DFT results

Task: estimate the r2SCAN result for Al3BN2P2 in P-4m2, No. 115 (remark: without LO-TO splitting).
Answer: maximum zone-center phonon frequency (no LO-TO splitting) 731 cm⁻¹

Q: What does r2SCAN give for ZnCd3SSe2Te in Amm2?
A: The average electron effective mass is 0.10 m_0.

Task: estimate the r2SCAN result for Ag3Sc2 in I4/mmm, No. 139.
Answer: lowest Γ-point phonon frequency excluding acoustic modes (imaginary reported as negative) 89.80 cm⁻¹

Task: estimate the SCAN result for Cs2LiYBr6 in Fm-3m.
Answer: volume 33.6 Å³/atom

Q: What does r2SCAN give for I4LiNa2Tl in Cmmm, No. 65 (remark: without LO-TO splitting)?
A: The maximum zone-center phonon frequency (no LO-TO splitting) is 188 cm⁻¹.

Task: estimate the HSE06 result for GeLi2Se4Th in P2/m, No. 10.
Answer: calculated bandgap 1.56 eV

Q: What does r2SCAN give for Au2InZn3 in P-4m2, No. 115 (fixed Au2InAl3 cell)?
A: The phonon-induced electrical resistivity parallel to the basal plane at room temperature is 11.04 μΩ-cm, the c-axis electron-phonon resistivity at room temperature is 11.80 μΩ-cm, the electron-phonon coupling constant λ is 0.726 and the electron mean free path λ (300 K) is 8.943 nm.

Q: What does r2SCAN+D3(BJ) give for Mo2S8TaV in Pmm2, No. 25 (applied [010]–[100] shear of +4.5%)?
A: The average nearest-neighbor distance ⟨dNN⟩ is 2.388 Å, the minimum distance from V to its nearest neighbors is 2.347 Å and the distance from V to its farthest first-shell neighbor is 2.374 Å.

Q: What does HSE06 give for N3Sc2Zr in Immm, No. 71 (-1.5% axial strain in the [010] direction) (remark: without LO-TO splitting)?
A: The maximum zone-center phonon frequency (no LO-TO splitting) is 558 cm⁻¹.

Q: What does HSE06 give for CuNiZr4 in P4/mmm, No. 123?
A: The elastic constant C33 is 157.1 GPa, the elastic constant C44 is 56.26 GPa, the Poisson's ratio (Hill) is 0.312, the polycrystalline longitudinal sound velocity is 5.088 km/s, the polycrystalline shear wave velocity is 2.659 km/s and the Debye temperature (elastic) is 332.2 K.

Task: estimate the PBEsol result for K2H2Se in C2/c (remark: doubtful: two programs disagree under PBEsol; without LO-TO splitting).
Answer: maximum zone-center phonon frequency (no LO-TO splitting) 3966 cm⁻¹

Q: What does HSE06 give for Ag2Ge in P-1?
A: The D(E) averaged from about 0.4 eV below to about 0.4 eV above EF is 0.280 states/eV per atom.

Q: What does HSE06 give for Ge4P4Ru in P1, No. 1?
A: The lowest Γ-point phonon frequency excluding acoustic modes (imaginary reported as negative) is 140.3 cm⁻¹.

Task: estimate the PET-OMat-S (machine-learned potential) result for Ca3Cu2Mg in P4/mmm, No. 123 (+1% biaxial strain in (100), no Poisson relaxation) (remark: without LO-TO splitting).
Answer: maximum zone-center phonon frequency (no LO-TO splitting) 189 cm⁻¹

Task: estimate the MS-PBEl result for AlN4Y3 in R3m, No. 160.
Answer: calculated bandgap 1.78 eV

Task: estimate the HISS result for SrCuO6I in P312 (+1.5% uniaxial strain along [1-100], other dimensions held).
Answer: calculated bandgap 3.37 eV

Task: estimate the PET-OMat-S+D3(BJ) (machine-learned potential) result for As2S2Se in R-3m, No. 166.
Answer: lowest Γ-point phonon frequency excluding acoustic modes (imaginary reported as negative) -41.40 cm⁻¹

Q: What does B1WC give for Al3InN4 in Amm2, No. 38 (-2.4% axial strain in the [100] direction)?
A: The calculated smallest valence-to-conduction band gap at the same k-point is 3.021 eV.

Task: estimate the PET-OMAD-S (machine-learned potential) result for In3P2 in R-3m, No. 166 (remark: without LO-TO splitting).
Answer: maximum zone-center phonon frequency (no LO-TO splitting) 226 cm⁻¹

Task: estimate the r2SCAN result for Ba2GeSe4 in P21/m, No. 11.
Answer: calculated smallest valence-to-conduction band gap at the same k-point 1.915 eV

Task: estimate the PBEsol result for RuRhGa2 in P4/mmm (on the lattice of RuRhAl2).
Answer: calculated bandgap 0.00 eV

Task: estimate the PBEsol result for O5SSeTl2 in P1, No. 1.
Answer: polycrystalline shear wave velocity 1.005 km/s and Debye temperature (elastic) 126.6 K

Q: What does r2SCAN+rVV10 give for Ti6Nb2MoNi3 in Cmmm?
A: The volume is 14.9 Å³/atom.

Q: What does LDA give for Sr2NF in R-3m?
A: The elastic constant C33 is 96.92 GPa, the elastic constant C44 is 37.34 GPa, the Poisson's ratio (Hill) is 0.251, the polycrystalline longitudinal sound velocity is 5.042 km/s, the polycrystalline shear wave velocity is 2.906 km/s and the Debye temperature (elastic) is 369.4 K.